| Crystal | System | Functional | Force on aluminum directed back towards the surface at 10.91 fs [eV/Å] | Force on aluminum directed back towards the surface at 21.13 fs [eV/Å] | Force on aluminum directed back towards the surface at 31.61 fs [eV/Å] | Force on aluminum directed back towards the surface at 42.28 fs [eV/Å] | Force on aluminum directed back towards the surface at 54.71 fs [eV/Å] | Force on aluminum directed back towards the surface at 66.2 fs [eV/Å] |
|---|---|---|---|---|---|---|---|---|
| bare Al(100) | recoil ejection of Al from the surface, kick 50° from the outward normal at a random open azimuth to the Al atom, which has 8 Al-Al bonds to the surface and is outermost, 1.27 nm² cell at 0 K, one trajectory after a recoil of 7.923 eV | r2SCAN molecular dynamics | 0.22 | -0.28 | 0.39 | 0.71 | 0.84 | 1.12 |